Simulation summary

Task: estimate the DFT (PBEsol) result for SnSi3 (Imm2).
Answer: density ρ 3.636 g/cm3, average nearest-neighbor distance 2.414 angstrom, a-axis lattice constant 4.019 angstrom, cell parameter along the b axis 13.24 angstrom, cell parameter along the c axis 6.970 angstrom and ⟨d$_{NN}$⟩ (Sn site, 4-fold coordination) 2.584 angstrom

Q: What does PET-OMat-S (machine-learned potential) give for ZrV$_3$N$_4$ (#65) (remark: not the ground state)?
A: The lowest zone-center optical phonon frequency (negative if imaginary) is -172.4 1/cm.

Task: estimate the DFT (PBEsol) result for Sn9Si7 (Cmm2) (-1.6% biaxial strain in the (001) plane).
Answer: a-axis lattice constant 8.403 angstrom, cell parameter along the b axis 8.405 angstrom, cell parameter along the c axis 12.31 angstrom, density ρ 4.833 g/cm3, average nearest-neighbor distance 2.546 angstrom and shortest Sn–neighbor distance in the first coordination shell 2.565 angstrom

Q: What does HSE06@PBE give for NaInI$_2$O$_6$ (#7) (+0.75% isotropic strain within the (001) plane)?
A: The calculated E$_g$ is 1.77 eV.